DFT results

crystal	space group	system	theory	remark	result	experiment
cobalt (10-10)	P63/mmc	unreconstructed terrace terminated by two closely spaced atomic layers	r²SCAN+rVV10 on rescaled PBEsol geometries	not checked against measurements	workfunction 4.81 eV	Co (phase not stated): work function 5 eV (clean surface in vacuum)
iridium	Fm-3m	cleavage through a sheet of interstitial F in the (111) plane, 1 F per 4 primitive in-plane unit cells (planar density 3.91 × 10¹⁴ cm⁻²), electrically neutral cell, cleaved between layers initially 2.22 Å apart, F on the relaxed fracture surface	r2SCAN	r2SCAN probably overstates the clean faces' magnetism	workfunction (of the face with F) 6.86 eV	-